{"formula": "clean GaAs(110) surface after addition of 3.0 Cl/nm²", "case": "recoil ejection of GaCl from the surface, one trajectory at a recoil energy of 5.882 eV, collective outward-normal kick to GaCl including bridging ligands, 3 Ga-As and 1 Cl-Ga surface bonds, Ga 1.91 Å below the highest atom, 1.35 nm² cell, 0 K", "xc": "r2SCAN molecular dynamics", "maximum atomic displacement in the slab as the GaCl clears the surface [Å]": 1.06}